First-principles data

formula  symmetry  method  density of states within about 0.4 eV of the Fermi energy [states/eV per atom]  spin polarization near the Fermi level [%]  largest local magnetic moment (spin contribution) [μ_B]
cubic copper manganese iron oxide CuMnFe4O8  No. 216  DFT (r2SCAN)  0.451  62.34  4.064